Li adatom on the Al/Li-terminated L1_2-Al₃Li(110) surface, surface atoms displaced to the lowest-energy structure found in the as-cut cell by r²SCAN (remark: not checked against measurements; this form of the face wouldn't be stable in equilibrium) => Vineyard attempt frequency (across [001]) 10 THz, magnitude of the saddle's imaginary frequency (across [001]) 2.7 THz
zinc blende boron arsenide, H-on-As substitution, neutral, H relaxed off-center, defect concentration 1 × 10²⁰ cm⁻³ by HSE06 (partly with r2SCAN force constants) + T-matrix and Boltzmann transport (remark: the same calculation in r2SCAN missed its lab check; from a small supercell, whose images affect the defect strongly) => mean phonon-defect scattering rate (1.5 THz) 1.3 ns⁻¹, mean phonon-defect scattering rate (2 THz) 4.4 ns⁻¹, mean phonon-defect scattering rate (3 THz) 31 ns⁻¹, mean phonon-defect scattering rate (4 THz) 110 ns⁻¹, mean phonon-defect scattering rate (6 THz) 90 ns⁻¹, mean phonon-defect scattering rate (8 THz) 90 ns⁻¹
reaction Ti(CH3CH(CH3)O)2* → Ti(CH3CH(CH3)O)(CH3C(CH3)O)* + H* on Si-terminated C54-TiSi2(111) by harmonic transition-state theory on r2SCAN+rVV10//rev-vdW-DF2 (remark: the same calculation in rev-vdW-DF2 missed its lab check on barriers; the barrier may be too low, as DFT didn't follow the whole path) => log10 of the forward rate constant in s⁻¹ (200 °C) 2.1, log10 of the forward rate constant in s⁻¹ (300 °C) 4.1, log10 of the forward rate constant in s⁻¹ (400 °C) 5.5, log10 of the backward rate constant in s⁻¹ (300 °C, per site at unit coverages) 6.6
Al₀.₇₅Sc₀.₂₅N, layered hexagonal, buckling suppressed by constraint, Y dopant on 16.7% of cation sites, on a wurtzite-phase (0001) template at +1% epitaxial strain, single quasirandom Al₂₈Sc₁₂Y₈N₄₈ supercell by LDA (remark: not checked against measurements) => energy relative to the wurtzite film 138.2 meV per formula unit